An O atom (bonded to 1 Ga and 2 Zn at 1.81 to 1.93 Å) in low-density amorphous InGaZnO4 (5.24 g/cm³) (quenched structure 6, no defects) was studied in r2SCAN (remark: such values missed their lab check; a learned potential made the glass), where its ¹⁷O NMR quadrupolar coupling parameter C_Q equals 4.82 MHz and its η (EFG) equals 0.49.
Within LAK on r²SCAN geometries, an O atom (bonded to 2 In, 1 Ga and 1 Zn; 3.38 Å from the defect) at interstitial H (charge -1; as H on metal; nearest metals Ga at 1.6 Å, In at 2.7 Å, Zn at 2.8 Å, In at 3.1 Å and Ga at 3.5 Å) in amorphous In-Ga-Zn oxide (In:Ga:Zn = 2:2:1) (remark: such values missed their lab check; a learned potential made the glass; usually not the lowest form at this charge; includes a lasting rearrangement of the glass) is found to have a ¹⁷O NMR quadrupolar coupling parameter C_Q of -2.43 MHz.
Within HSE06 on r²SCAN geometries, an O atom (bonded to 1 In and 3 Zn at 1.94 to 2.26 Å) in amorphous In-Zn mixed oxide with a molar In-to-Zn ratio of 1:5 (quenched structure 2, no defects) (remark: such values missed their lab check; a learned potential made the glass; the sign means little, as η is near 1) is found to have a ¹⁷O NMR quadrupolar coupling parameter C_Q of 2.61 MHz.